{"formula": "calcium ytterbium bromide CaYbBr4", "sg": "Cmmm", "xc": "r²SCAN shifted to the HSE06 gap + SOC", "static index of refraction (electronic only)": 1.76, "ε_∞": 3.11, "real part of the complex refractive index at 589 nm": 1.81, "double refraction at long wavelengths": 0.044, "Δn(589 nm)": 0.061, "ν_d": 14}